Simulation summary

Calculations on a substitutional Ga impurity at the Zn site in wurtzite-stannite Cu<sub>2</sub>ZnSiSe<sub>4</sub> (1 in 4) with r2SCAN yield a substitution energy E<sub>sub</sub> of 1.41 eV. With r2SCAN+SOC, we obtain for Rh substituting for Si in fluorite-type CoSi2 (Fm-3m) (1 in 16) a substitution energy E<sub>sub</sub> of 0.69 eV. With PBEsol, we obtain for a substitutional P impurity at the As site in cubic Cu<sub>3</sub>AsSe<sub>4</sub> (P-43m) (1 in 8) a substitution energy E<sub>sub</sub> of 0.07 eV. Calculations on a substitutional Hf impurity at the In site in alpha-CuInSe<sub>2</sub> (1 in 8) with r2SCAN yield a substitution energy E<sub>sub</sub> of -0.32 eV. Calculations on Pb substituting for Pt in Ca2PtNiN (P4/mmm) (1 in 6) with HSE06 yield a substitution energy E<sub>sub</sub> of 1.42 eV. With SevenNet-l3i5 (machine-learned potential), we obtain for a substitutional Cl impurity at the F site in tetragonal SrAuF<sub>4</sub> (I4/mcm) (1 in 16) a substitution energy E<sub>sub</sub> of 1.76 eV. Calculations on a substitutional In impurity at the vanadium site (10-fold site) in orthorhombic SrV<sub>3</sub>O<sub>7</sub> (Pmmn) (1 in 12) with r2SCAN+rVV10 yield a substitution energy E<sub>sub</sub> of 4.00 eV. Calculations on Ag substituting for Hg in HgGeF6 (R-3) (1 in 4) with HSE06 (remark: doubtful: it includes the strain energy of another functional's geometry) yield a substitution energy E<sub>sub</sub> of 1.40 eV.